DFT results

Formula & Symmetry & Case & Method & Remark & Calculated widest gap near the Fermi level [eV] & Calculated gap between filled and empty levels [eV] & Largest spin moment on one atom [μB] \\
\hline
V4O3F5 & Imm2 & Zr substituting for V (next to 3 F and 3 O), 1 in 12 & HISS & doubtful: the cells may be in different spin or electronic states, so their differences needn't come from the stated change & 1.869 & 1.869 & 2.402 \\